formula, space group, system, theory, result
Ti2RuNiSb2 (110) surface, I-42d, 8.5 Å film, HISS, E_vac − E_CBM 3.77 eV
Ag4SiO4, P42/n, "(001) surface, 4.6 Å film", vdW-DF3-opt2, ionization potential (IP) 6.24 eV
Fe2CoPd, P4/mmm, -, DFT (PBEsol), DOS within ~0.4 eV of EF 0.838 states/eV per atom; spin polarization near EF -61.32 %; VRH shear modulus G 87.25 GPa; Young's modulus E in the Hill approximation 228.8 GPa; C11 305.1 GPa; C12 111.2 GPa
Hf2Ge, I4/mcm, "(100) surface, 9.8 Å film", DFT (r2SCAN), DOS within ~0.2 eV of EF 0.636 states/eV per atom